Computed values

Task: estimate the rev-vdW-DF2 result for a Ge substitutional on Al (GeAl) (site 2 of 5) in In3Al5N6P2 in P3m1 (on 1 of 15 sublattice sites).
Answer: density of states within about 0.4 eV of the Fermi level 0.088 states/eV per atom

Q: What does hybrid DFT (HSE06) give for a neutral P-on-Se antisite (site 1 of 2) in Sc4PSe2S in P2/m (32-atom cell)?
A: The density of states within about 0.4 eV of the Fermi level is 0.355 states/eV per atom.

Task: estimate the hybrid DFT (HSE06) result for TiTaMo2 in P4/mmm.
Answer: density of states within about 0.4 eV of the Fermi level 1.059 states/eV per atom

Q: What does r2SCAN-L give for a Zr substitutional on Ta (ZrTa) in Ta3Ru in Pm-3n (on 1 of 24 sublattice sites)?
A: The density of states within about 0.4 eV of the Fermi level is 0.653 states/eV per atom.

Task: estimate the hybrid DFT (HSE06) result for an In substitutional on Zn (InZn) in Ta4ZnC2P in P-6m2 (on 1 of 4 sublattice sites).
Answer: density of states within about 0.4 eV of the Fermi level 0.265 states/eV per atom

Task: estimate the DFT (r2SCAN) result for a Ge substitutional on Si (GeSi) in CaFe2Si2 in I4/mmm (on 1 of 10 sublattice sites).
Answer: density of states within about 0.4 eV of the Fermi level 0.525 states/eV per atom, spin polarisation near the Fermi level 9.52 %, net spin moment of the cell 20.34 μB and largest spin moment on one atom 2.335 μB

Task: estimate the hybrid DFT (HSE06) result for neutral antisite Ni on the P sublattice (NiP) in CeNi2P2 in I4/mmm (25-atom simulation cell) (remark: doubtful: the average over energy may be far from the value at the Fermi level itself, and can even change the other way).
Answer: density of states within about 0.4 eV of the Fermi level 0.402 states/eV per atom

Q: What does HSE12s give for neutral antisite Hf on the Ga sublattice (HfGa) (next to 8 Ga and 4 Zr) in HfZrGa6 in P4/mmm (32-atom simulation cell)?
A: The density of states within about 0.4 eV of the Fermi level is 0.317 states/eV per atom.

Q: What does DFT (LDA) give for Si8C5Ge3 in Cm?
A: The density of states within about 0.4 eV of the Fermi level is 0.120 states/eV per atom.

Q: What does HSE12 give for a neutral Sr-site vacancy (VSr) (8-fold site) in Sr4Mg3Al in P4/mmm (32-atom simulation cell)?
A: The density of states within about 0.4 eV of the Fermi level is 0.646 states/eV per atom.

Q: What does DFT (r2SCAN) give for a neutral C vacancy in Ti6CO2 in Pnnm (36-atom cell)?
A: The density of states within about 0.4 eV of the Fermi level is 0.644 states/eV per atom.

Task: estimate the DFT-PBEsol result for a neutral Ta-site vacancy (VTa) (site 5 of 5) in Ta5WCN5 in Pm (24-atom simulation cell).
Answer: density of states within about 0.4 eV of the Fermi level 0.248 states/eV per atom

Q: What does DFT (r2SCAN) give for CaIrGaAl in R3m?
A: The density of states within about 0.4 eV of the Fermi level is 0.382 states/eV per atom.

Task: estimate the DFT (r2SCAN) result for a neutral Zn self-interstitial (Zn_i) in Zr4Zn2In5 in P2/m (33-atom simulation cell).
Answer: density of states within about 0.4 eV of the Fermi level 0.344 states/eV per atom

Q: What does DFT (LDA) give for an Al substitutional on Sn (AlSn) in SnGe4 in C2/m (on 1 of 6 sublattice sites)?
A: The density of states within about 0.4 eV of the Fermi level is 0.104 states/eV per atom.

Q: What does DFT-PBEsol give for a neutral S-site vacancy (VS) (site 2 of 4) in Nb6InS8 in P3 (30-atom simulation cell)?
A: The density of states within about 0.4 eV of the Fermi level is 0.352 states/eV per atom.